First-principles data

trigonal HfMo2Si2C5 (space group P3m1, No. 156)
functional: r²SCAN+SOC
ΔEf: 0.1 eV/atom

trigonal Ga3AsSb2 (space group P3m1, No. 156)
functional: HSE
remark: doubtful: it includes the strain energy of another functional's geometry
ΔEf: -0.3 eV/atom

tetragonal V3Ta2TiC6 (vanadium tantalum titanium carbide) (space group P4mm, No. 99)
functional: OFR2
ΔEf: -0.7 eV/atom

orthorhombic I4Br3F (space group Imm2, No. 44)
functional: r²SCAN+D3(BJ)
ΔEf: -0.5 eV/atom

orthorhombic WGeSi (space group Fdd2, No. 43)
functional: r²SCAN
ΔEf: 0.1 eV/atom

orthorhombic SrPAs (space group Cmcm, No. 63)
functional: optB86b-vdW
remark: doubtful: it includes the strain energy of another functional's geometry
ΔEf: -0.6 eV/atom

tetragonal K2MoCl4Br2 (space group I4/mmm, No. 139)
functional: PET-OMat-S (machine-learned potential)
ΔEf: -1.5 eV/atom

tetragonal Ca2PdIn intermetallic (space group P4/mmm, No. 123)
functional: PET-OMat-S (machine-learned potential)
remark: doubtful: it relaxed to a cell whose proportions differ from the given one's by over 8%
ΔEf: -0.6 eV/atom

hexagonal TiAg2 intermetallic (space group P6/mmm, No. 191)
functional: AM05
remark: doubtful: it includes the strain energy of another functional's geometry
ΔEf: 0.1 eV/atom

tetragonal LaInN (lanthanum indium nitride) (space group P4/nmm, No. 129)
functional: LDA
remark: doubtful: it includes the strain energy of another functional's geometry
ΔEf: -0.8 eV/atom

tetragonal Ti2TaIn intermetallic (space group P4/mmm, No. 123)
functional: WC
remark: doubtful: it includes the strain energy of another functional's geometry
ΔEf: -0.2 eV/atom

monoclinic ZrPtSTeSe2 (space group Cm, No. 8)
functional: rVV10
ΔEf: -0.7 eV/atom